Calculated properties

- amorphous Si₃N₄ with areal densities of 4.3 × 10¹⁴ NH₂/cm² and 4.3 × 10¹⁴ NH/cm², C atom (bonded to 3 H and N; one of 2 alike) of intact adsorbed HNMe2, adsorption density 0.86 nm⁻²: HSE06 ΔSCF on r²SCAN+rVV10 geometries (remark: its lab check passed, but had no case like this; one small patch, and a learned potential made the glass; the surface is metastable, as it has a lower form) C 1s core-level binding energy (CLBE, from the surface's pre-adsorption vacuum level, aligned to one measured peak) 290.08 eV
- TiSi₂(001) (Strukturbericht C54, clean surface), C atom (bonded to H and 2 C, and to Ti of the surface) of intact adsorbed MgCp2, adsorption density 0.64 nm⁻²: RPBE ΔSCF on r²SCAN+rVV10 geometries (remark: its lab check passed, but had no case like this; the thin slab distorts; the surface is metastable, as it has a lower form; partly dissociated, with a bond stretched by over 18%) C 1s core-electron binding energy (CEBE) from EF on a scale anchored to one measured line 284.09 eV
- Cl-covered Si(100)-p(2×1) with all dimers doubly occupied (one Cl per dimer Si), C atom (in C11H13Hf; bonded to 3 H and Hf) of reacted HfCp2Me2 (split into C11H13ClHf (with Cl from the slab, with no bond to the surface) and CH3 (on Si)), adsorption density 0.85 nm⁻²: r²SCAN ΔSCF on r²SCAN+rVV10 geometries (remark: its lab check passed, but had no case like this; other products may be lower) C 1s core-level binding energy (CLBE, from the surface's pre-adsorption vacuum level, aligned to one measured peak) 288.08 eV
- Ru(0001), with a quarter layer of O in hcp hollows (2×2), C atom (bonded to N and 2 C; 2.1 Å above the adsorbate-free surface's top heavy atom) of intact adsorbed benzotriazole, coverage 0.99 per nm²: PBEsol ΔSCF on r²SCAN+rVV10 geometries (remark: its lab check passed, but had no case like this) C 1s core-electron binding energy (CEBE) from EF on a scale anchored to one measured line 285.43 eV
- gaseous (1,5-cyclooctadiene)(ethylcyclopentadienyl)iridium (Ir(EtCp)(cod)), C atom (bonded to H, 2 C and Ir; C-C 1.43 Å, C-Ir 2.24 Å; one of 2 alike), molecule in vacuo: RPBE ΔSCF on r²SCAN+rVV10 geometries (remark: its lab check passed, but lacked some of these elements) C 1s core-electron binding energy (CEBE) relative to vacuum after calibration to a single measured line 289.85 eV, C 1s chemical shift referenced to the carbon atom bonded to 4 H in the free CH₄ molecule -1.00 eV
- α-cristobalite SiO2(101) with 2.4 OSiMe3 and 2.4 OH per nm², surface C atom (bonded to 3 H, and to Cl of the adsorbate; 1.3 Å below the adsorbate-free surface's top heavy atom) beside reacted Cl2 (split into CH3Cl (with CH3 from the slab, with no bond to the surface) and Cl (on Si)), coverage 0.61 per nm²: PBEsol ΔSCF on r²SCAN+rVV10 geometries (remark: its lab check passed, but had no case like this; one of several forms of this termination; other products may be lower) C 1s core-level binding energy (CLBE, from the surface's pre-adsorption vacuum level, aligned to one measured peak) 290.88 eV
- bare cubic TaN(100), distorted, C atom (in C5H7O; bonded to 2 C, and to Ta of the surface) of reacted acetylacetone (enol) (split into C5H7O (on Ta) and OH (on Ta)), coverage 0.65 per nm²: r²SCAN ΔSCF on r²SCAN+rVV10 geometries (remark: its lab check passed, but had no case like this; the thin slab distorts; the surface is metastable, as it has a lower form; the slab is probably too thin, so it may be 0.4 eV off; other products may be lower) C 1s core-electron binding energy (CEBE) from EF on a scale anchored to one measured line 282.70 eV
- NiSi(010) (clean surface, Pnma indexing, b = shortest axis), C atom (in CH2F; bonded to 2 H and F, and to Si of the surface) of reacted CH2F2 (split into CH2F (on Si) and F (on Si)), adsorption density 0.89 nm⁻²: PBEsol ΔSCF on r²SCAN+rVV10 geometries (remark: its lab check passed, but had no case like this; the thin slab distorts; the surface is metastable, as it has a lower form; other products may be lower) C 1s core-electron binding energy (CEBE) from EF on a scale anchored to one measured line 285.47 eV
- amorphous HfO2 with 6.7 OH per nm², C atom (bonded to 3 H and Al; 0.3 Å below the adsorbate-free surface's top heavy atom) of intact adsorbed AlMe2(OiPr), coverage 0.84 per nm²: r²SCAN ΔSCF on r²SCAN+rVV10 geometries (remark: its lab check passed, but had no case like this; one small patch, and a learned potential made the glass) C 1s core-level binding energy (CLBE, from the surface's pre-adsorption vacuum level, aligned to one measured peak) 287.27 eV
- adsorbate-free Mo(110), C atom (bonded to 3 C) of intact adsorbed Pt(MeCp)Me3, adsorption density 0.89 nm⁻²: r²SCAN ΔSCF on r²SCAN+rVV10 geometries (remark: its lab check passed, but had no case like this; partly dissociated, with a bond stretched by over 18%) C 1s core-electron binding energy (CEBE) from EF on a scale anchored to one measured line 283.88 eV
- clean RuAl(110) slab, C atom (bonded to 2 H and C, and to Ru of the surface) of intact adsorbed GaEt3, adsorption density 1.00 nm⁻²: r²SCAN ΔSCF on r²SCAN+rVV10 geometries (remark: its lab check passed, but had no case like this; partly dissociated, with a bond stretched by over 18%; at best metastable, as a reacted form is lower) C 1s core-electron binding energy (CEBE) from EF on a scale anchored to one measured line 283.79 eV
- bare TiN(100), C atom (bonded to 3 H and Pt; one of 3 alike) of intact adsorbed Pt(MeCp)Me3, coverage 0.86 per nm²: r²SCAN ΔSCF on r²SCAN+rVV10 geometries (remark: its lab check passed, but had no case like this; partly dissociated, with a bond stretched by over 18%) C 1s core-electron binding energy (CEBE) from EF on a scale anchored to one measured line 283.97 eV